DFT results

individual silver atom adsorbed on the (111) surface of aluminum under an equibiaxial compressive strain of 1.5%; RPBE (remark: the same calculation in r2SCAN+rVV10 missed its lab check on metal adatoms); adsorption energy from the free atom (negative if bound): -1.754 eV
a single Co adatom on Cu(111) with Ag in a quarter of its top layer; RPBE (remark: the same calculation in r2SCAN+rVV10 missed its lab check on metal adatoms; the added element's arrangement is assumed); adsorption energy from the free atom (negative if bound): -2.540 eV